Calculated properties

mBEEF predicts that AgSbTe2 (Amm2) has a N(E) within ~0.2 eV of EF of 0.401 states/eV per atom and an avg. Fermi velocity vF of 7.098 10⁵ m/s. DFT-r2SCAN gives NpFe2Si2 (I4/mmm) (+4.5% biaxial strain in the (001) plane) (remark: doubtful: the cell isn't fully relaxed) a N(E) within ~0.2 eV of EF of 0.962 states/eV per atom, a spin polarisation in the vicinity of the Fermi level of 42.19 %, a maximum local spin moment of 3.630 μ_B, a strain energy per atom of 114.8 meV atom⁻¹ and a ⟨σ∥⟩ (tension positive) of 12.51 GPa. HSE06+D3 predicts that C2N2S (Cmce) has an average electron effective mass of 1.34 m_e. EAM (force field) predicts that Mo2WPt6Cu3 (Cmmm) (-1% biaxial strain in the (001) plane) has a strain energy per atom of 1.095 meV atom⁻¹ and a ⟨σ∥⟩ (tension positive) of -1.242 GPa. TASK predicts that YNi2TaO6 (R3) (on the lattice of ScNi2TaO6) has a computed bandgap of 2.1 eV. N12 predicts that Sn5STe4 (R-3m) (at 2 GPa) has a mean atomic volume of 29 Å³/atom. DFT-r2SCAN gives BaZnO2 (barium zincate) (P3121) (-2.4% biaxial strain in the (10-10) plane) an average electron effective mass of 0.39 m_e. DFT-HSE06 predicts that Pt (platinum) (R-3m) (+2% biaxial strain in the (0001) plane, other dimensions held) has a N(E) within ~0.2 eV of EF of 1.275 states/eV per atom, an avg. Fermi velocity vF of 5.060 10⁵ m/s, a strain energy per atom of 23.78 meV atom⁻¹ and a ⟨σ∥⟩ (tension positive) of 11.47 GPa. DFT-PBEsol gives Ti2Mg3Al3 (Pmmm) a mean atomic volume of 17 Å³/atom. PET-OMat-S (machine-learned potential) gives MgZnGe (P63/mmc) a formation enthalpy of -0.1 eV atom⁻¹. SevenNet-l3i5+D3(BJ) (machine-learned potential) gives Ba2AlNbO6 (Fm-3m) (+2% biaxial strain in the (111) plane) a mean atomic volume of 13 Å³/atom. DFT-PBEsol gives SrCd2F6 (C2/m) (remark: doubtful) a directional harmonic mean hole mass ⟨1/mh*⟩⁻¹ of 5.187 m_e. PET-OMat-S (machine-learned potential) predicts that Ti2ZrPd4Ge2Si2 (Immm) has a K0 of 154 GPa. vdW-DF-C09 predicts that CaPdCuGa2 (I-4m2) (at 5 GPa) has a N(E) within ~0.2 eV of EF of 0.505 states/eV per atom. DFT-PBEsol predicts that ZnS (zinc sulphide) (P63mc) (at 5 GPa) has an average electron effective mass of 0.18 m_e. In the lab, ZnS (phase not stated) at ambient pressure shows an electron mass of 0.27 m_e. DFT (LDA) predicts that Hf3Mn2Ag (P4/mmm) (at 5 GPa) has a mean atomic volume of 16 Å³/atom. optB86b-vdW gives Al6NP4As (P3m1) (at 8 GPa) a computed minimum vertical band gap of 0.234 eV. DFT-r2SCAN predicts that CrB3 (R-3m) (on the lattice of VB3) has a N(E) within ~0.2 eV of EF of 0.362 states/eV per atom. B3PW91 gives LaZnPS (R-3m) a computed bandgap of 1.3 eV. RS-DDH predicts that Cs2InH4F (P4/mmm) has a computed minimum vertical band gap of 3.701 eV and a median of the optical transition energies of 10.35 eV. DFT-PBEsol predicts that Ag3Cu2NiIn2 (R3m) (at 5 GPa) has a N(E) within ~0.2 eV of EF of 0.296 states/eV per atom. BLYP predicts that YSc2InN (P4/mmm) has a formation enthalpy of -1.1 eV atom⁻¹. DFT-HSE06 predicts that MgZnBi4Se8 (R3m) (on the lattice of MgZnIn4Se8) has a ⟨dNN⟩ of 2.652 Å and an average distance from the Bi site to its first coordination shell of 2.870 Å. DFT-PBEsol predicts that BaAl2ZrO6 (R-3) has a computed minimum vertical band gap of 4.177 eV.